First-principles data

Calculations on Si7C in P-4m2 with GFN1-xTB (tight binding) yield a N(E) within ~0.4 eV of EF of 0.078 states/eV per atom.
Calculations on a neutral O self-interstitial (O_i) in cupric oxide (CuO) in P4_2/mmc (simulation box of 32 atoms) with DFT (r2SCAN) yield a N(E) within ~0.4 eV of EF of 0.507 states/eV per atom.
Calculations on Pd2Ga in Pnma with r2SCAN+rVV10 yield a N(E) within ~0.4 eV of EF of 0.361 states/eV per atom.
Calculations on CsGaRe2O6 in P4/mmm with DFT (PBEsol) (remark: doubtful) yield a N(E) within ~0.4 eV of EF of 0.502 states/eV per atom.
With vdW-DF-C09, we obtain for TiPtS2Se2 in P-3m1 a N(E) within ~0.4 eV of EF of 0.212 states/eV per atom.
With DFT (PBE), we obtain for Ba2LaCu3O6 in P4/mmm (remark: doubtful) a N(E) within ~0.4 eV of EF of 0.249 states/eV per atom.
With DFT (PBE), we obtain for Hg substituting for Ga (next to 3 As and 1 Sb) in CuPt-ordered Ga2AsSb in R3m (1 in 14) (remark: doubtful) a N(E) within ~0.4 eV of EF of 0.137 states/eV per atom.
With DFT (r2SCAN), we obtain for a Pd-for-Ag substitution (Pd_Ag) in Zr3Ag in P4/mmm (-1% (001) epitaxial strain, dopant fraction 1/8) a N(E) within ~0.4 eV of EF of 1.187 states/eV per atom.
With DFT (PBE), we obtain for a neutral S-on-Sn antisite (S_Sn) in TiSnS4 in P2/m (simulation box of 24 atoms) a N(E) within ~0.4 eV of EF of 0.131 states/eV per atom.
With DFT-LDA, we obtain for a N-for-C substitution (N_C) in zirconium carbosulfide MAX phase in P6_3/mmc (substituted fraction x = 1/8) a N(E) within ~0.4 eV of EF of 0.236 states/eV per atom.
With DFT (PBEsol), we obtain for a neutral C vacancy (V_C) in 211 MAX phase Zr2AlC (simulation box of 32 atoms) a N(E) within ~0.4 eV of EF of 0.485 states/eV per atom.
With DFT (r2SCAN), we obtain for a neutral Al vacancy (site 1 of 3) in SiAl7 in P4/mmm (32-atom cell) a N(E) within ~0.4 eV of EF of 0.385 states/eV per atom.
Calculations on a neutral Na-on-In antisite in Na3AgIn2 in Fd-3m (24-atom cell) with DFT (PBE) yield a N(E) within ~0.4 eV of EF of 0.365 states/eV per atom.
With DFT (PBEsol), we obtain for Fe2Ni3 in Immm a N(E) within ~0.4 eV of EF of 0.906 states/eV per atom, a spin polarisation in the vicinity of the Fermi level of -55.11 % and a largest local magnetic moment (spin contribution) of 2.666 Bohr magnetons.
With PW91, we obtain for Fe substituting for Co in Co2Al5 in C2/m (25% Fe) a N(E) within ~0.4 eV of EF of 0.451 states/eV per atom.
Calculations on a two-dimensional (2D) nanosheet of TaWMoS6 with DFT (r2SCAN) yield a N(E) within ~0.4 eV of EF of 0.268 states/eV per atom.